Computed values

With DFT-HSE06, we obtain for post-perovskite CaSnO3 ([100] axis strained uniaxially by +1%) a calculated band gap Eg of 4.22 eV. In experiments on unstrained CaSnO3 (perovskite, Pnma), the optical gap is 4.44 eV.

Calculations on Sr2RuGa [R3m, #160] ((0001)-plane biaxial strain: -1.5%) with M06-SX yield a calculated band gap Eg of 0.00 eV.

Calculations on LaPtZnAl2 [I4mm] (on the lattice of SrPtZnAl2) with DFT-r2SCAN yield a calculated band gap Eg of 0.00 eV.

Calculations on CaPdRuSi2 [I-4m2, #119] with rSCAN yield a calculated band gap Eg of 0.00 eV.

Calculations on Si2S3 [R-3m, #166] (in the unit cell of Ge2S3) with DFT-HSE06 yield a calculated band gap Eg of 0.00 eV.

Calculations on MgCdGe2P4 [I-4, #82] with DFT-PBEsol yield a calculated band gap Eg of 1.32 eV.

Calculations on BaMg2AsSb [P3m1] with r²SCANh yield a calculated band gap Eg of 1.56 eV.

Calculations on Ti2NP [R3m] with r²SCAN+SOC yield a calculated band gap Eg of 0.00 eV.

Calculations on herzenbergite (SnS) ((001)-plane biaxial strain: -2.25%) with DFT-HSE06 yield a calculated band gap Eg of 1.24 eV. Experiment gives unstrained SnS (orthorhombic, Pnma) a band gap of 1.08 eV.

Calculations on K2NiF4-type Ba2SnO4 with DFT-HSE06 yield a calculated band gap Eg of 4.37 eV.

With DFT-HSE06, we obtain for Zr2Pt2GaAs [I-42d, #122] (in the unit cell of Zr2Pt2GaSb) a calculated band gap Eg of 1.36 eV.

Calculations on HfSi5C6 [R3, #146] (under biaxial strain of +3% in the (0001) plane, other dimensions fixed) with GW (G0W0 from PBE) yield a calculated band gap Eg of 2.10 eV.